Computed values

R3m-phase InGaZnO4 doped on the Ga site at W/(W + Ga) = 25 at.% (3.1×10²¹ W atoms/cm³) (crystal with Ga and Zn in separate layers, periodic array of neutral dopants, at the undoped r2SCAN lattice, site symmetry m, no spin-orbit coupling) was studied in HSE06 on r²SCAN geometries (remark: not checked against measurements; another form is close in energy, and other methods may prefer it; dopant states pin the Fermi level, so the carrier count is an estimate), where its mean energy of the third-lowest majority-spin W d level in the conduction band (above the valence band edge) equals 5.22 eV, its bottom of the third-lowest majority-spin W d level in the conduction band (above the valence band edge) equals 5.15 eV, its top of the third-lowest majority-spin W d level in the conduction band (above the valence band edge) equals 5.31 eV, its filling of the third-lowest majority-spin W d level in the conduction band equals 0.0 % and its share on W of the third-lowest majority-spin W d level in the conduction band equals 57 %.